Simulation summary

At the r2SCAN meta-GGA level, Sn2Zr3Se8 (C2/m) shows an effective mass of electrons of 0.40 mₑ.
At the r2SCAN meta-GGA level, Sr3V2O8 (C2) (remark: doubtful) shows an effective mass of electrons of 2.23 mₑ.
At the r2SCAN meta-GGA level, monoclinic Na3LiC4N4 (No. 6) (remark: doubtful) shows an effective mass of electrons of 2.13 mₑ.
At the vdW-DF2 level, trigonal CsRhSe2 (No. 164) shows an effective mass of electrons of 0.43 mₑ.
According to r2SCAN meta-GGA, monoclinic Li2Ta5NbO16 (No. 7) (remark: doubtful) has an effective mass of electrons of 2.04 mₑ.
At the PBEsol+D3(BJ) level, orthorhombic Br4ICl3 (No. 44) shows an effective mass of electrons of 1.37 mₑ.
At the r2SCAN meta-GGA level, orthorhombic InAl4As4Sb (No. 44) shows an effective mass of electrons of 0.19 mₑ.
At the r²SCAN+D3(BJ) level, an isolated sheet of rhombohedral zirconium disulphide (ZrS2) (No. 166) (5 layers) shows an effective mass of electrons of 0.51 mₑ.
According to r²SCAN+D3(BJ)-ATM, Ca2LaTaO6 (C2/m) has an effective mass of electrons of 0.81 mₑ.
According to r²SCAN+D3(BJ), tetragonal In2Ga2BAs5 (No. 119) (remark: doubtful: the gap is so narrow that the bands may be inverted) has an effective mass of electrons of 0.04 mₑ.
According to HSE06+D3, an isolated sheet of triclinic diantimony trisulfide (Sb2S3) (No. 2) (1 layer) has an effective mass of electrons of 0.61 mₑ.
According to r2SCAN meta-GGA, Pb4SnS4Se (Imm2) (remark: doubtful) has an effective mass of electrons of 0.14 mₑ.
According to rVV10, monoclinic Sb3AsS6 (No. 11) (remark: doubtful: the gap is so narrow that the bands may be inverted) has an effective mass of electrons of 0.30 mₑ.
According to HSE06+D3(BJ), an isolated sheet of monoclinic InGaSe3 (No. 12) (2 layers) has an effective mass of electrons of 0.20 mₑ.
According to r2SCAN meta-GGA, orthorhombic Be2Zn3SSe4 (No. 44) has an effective mass of electrons of 0.20 mₑ.
According to r2SCAN meta-GGA, rhombohedral MgCdZn3Te5 (No. 160) has an effective mass of electrons of 0.12 mₑ.
According to r2SCAN meta-GGA, monoclinic CsClF2 (No. 12) has an effective mass of electrons of 1.58 mₑ.
According to GAM, orthorhombic Ba2SrCaS4 (No. 65) (remark: doubtful) has an effective mass of electrons of 0.48 mₑ.
At the vdW-DF2 level, Ag2PbBr4 (C2/m) shows an effective mass of electrons of 0.43 mₑ.
According to r2SCAN meta-GGA, trigonal Hf2CN4 (No. 164) has an effective mass of electrons of 0.90 mₑ.
According to HSE06 hybrid DFT, Tl2O6BrCl (R3m) has an effective mass of electrons of 0.96 mₑ.
According to AM05, rhombohedral Hf3ZrSe4H8 (No. 160) (remark: doubtful: the gap is so narrow that the bands may be inverted) has an effective mass of electrons of 0.29 mₑ.
According to GGA-PBEsol, Ba2Ca2Sn2AsP3 (Cm) (remark: doubtful) has an effective mass of electrons of 0.29 mₑ.
According to GGA-PBEsol, Tl2SeCl2Br4 (I4/m) has an effective mass of electrons of 0.37 mₑ.
According to r²SCAN+rVV10, rhombohedral potassium hexafluoroiridate(V) (KIrF6) (No. 166) (remark: doubtful) has an effective mass of electrons of 5.65 mₑ.
According to HSE12, Y3Sc2InN6 (C2/m) (remark: doubtful) has an effective mass of electrons of 0.34 mₑ.
According to HSE06+D3, Sr2SI2 (C2/m) (remark: doubtful) has an effective mass of electrons of 0.77 mₑ.
According to mBEEF, Y4N2S2Se (C2/m) has an effective mass of electrons of 1.11 mₑ.
At the r²SCAN+D3(BJ) level, orthorhombic AgPbI3 (No. 36) shows an effective mass of electrons of 0.52 mₑ.
According to HSE06 hybrid DFT, trigonal ordered K0.25Na1.75O (No. 156) has an effective mass of electrons of 0.42 mₑ.
According to HISS, a sheet of SrThBr6 (Pmma) (1 layer) has an effective mass of electrons of 1.02 mₑ.
At the r2SCAN meta-GGA level, BaCdBiF (P4/nmm) shows an effective mass of electrons of 0.18 mₑ.